Computed values

(010)-oriented HfZrBi surface (Pnma, #62), thickness t = 7.8 Å
functional: SevenNet-l3i5 (machine-learned potential)
surface energy: 1.1 J/m²

Mg5GaSn (P4/mmm), Cd substituting for Ga, 1 in 8
functional: HSE06 hybrid DFT
remark: doubtful
density of states within about 0.4 eV of the Fermi level: 0.240 states/eV per atom

AlFe9Si6 (P1), middle pair
functional: DFT (PBEsol)
density of states within about 0.4 eV of the Fermi level: 0.792 states/eV per atom
spin polarisation near the Fermi level: -25.77 %
largest spin moment on one atom: 1.749 μB

Hf2ZrCr2N5 (R-3m, #166), neutral Hf-on-Zr antisite defect (Hf_Zr), 40-atom supercell, referenced to the pure elements
functional: r2SCAN meta-GGA
formation energy: 0.2 eV